ordered Sr2LaAl0.5In0.5O [I4/mmm, #139] was studied in r2SCAN, where its mass per unit volume equals 4.925 g/cm³, its mean NN distance equals 2.776 Å, its lattice parameter a equals 7.240 Å, its lattice constant c equals 10.32 Å and its mean bond length between the Sr site and its 2 nearest neighbours equals 2.560 Å.
Within r2SCAN, Ag2In5Al [I4/mmm] is found to have a mass per unit volume of 7.635 g/cm³, a mean NN distance of 3.137 Å, a lattice parameter a of 6.387 Å, a lattice constant c of 8.710 Å and a mean bond length between the In site and its 12 nearest neighbours of 3.156 Å.
ZrCu4Sn [F-43m] was studied in r2SCAN, where its mass per unit volume equals 8.703 g/cm³, its mean NN distance equals 2.636 Å, its lattice parameter a equals 7.076 Å and its mean bond length between the Cu site and its 6 nearest neighbours equals 2.502 Å.
Within r2SCAN+D3(BJ), Hg2At3Br [Cm] is found to have a mass per unit volume of 7.651 g/cm³, a mean NN distance of 2.669 Å, a lattice parameter a of 28.48 Å, a b-axis length of 4.688 Å, a lattice constant c of 7.481 Å and a β (conventional cell) of 105.1 °.